With SevenNet-l3i5 (machine-learned potential), we obtain for CdZnO2 [P3m1] (-1% uniaxial strain along [0001]) a lowest zone-center optical phonon frequency (negative if imaginary) of 37.91 cm-1.
With MACE-MPA-0 (machine-learned potential), we obtain for NiRuSi4 [R-3m] a lowest zone-center optical phonon frequency (negative if imaginary) of 59.25 cm-1.
With PBE+D3(BJ), we obtain for Sb4SeTe5 [C2/m] a lowest zone-center optical phonon frequency (negative if imaginary) of 38.11 cm-1.
With SevenNet-l3i5+D3(BJ) (machine-learned potential), we obtain for LiLuH2F2 [R3m] a lowest zone-center optical phonon frequency (negative if imaginary) of -266.1 cm-1.
With PET-OMat-S (machine-learned potential), we obtain for Ni2InYO6 [R3] a lowest zone-center optical phonon frequency (negative if imaginary) of 128.7 cm-1.
Calculations on Al2In2Ba [Imm2] with PET-OMat-S (machine-learned potential) yield a lowest zone-center optical phonon frequency (negative if imaginary) of 37.71 cm-1.
Calculations on Pb2HfZrO6 [P4/mmm] (at 9 GPa) with GGA-PBEsol yield a lowest zone-center optical phonon frequency (negative if imaginary) of -132.0 cm-1.
Calculations on AlBN2 [Pmc2_1] (+3% uniaxial strain along [100], other dimensions held) with GGA-PBEsol yield a lowest zone-center optical phonon frequency (negative if imaginary) of 244.3 cm-1, a mean high-frequency relative permittivity of 4.866 and a mean long-wavelength refractive index of 2.206.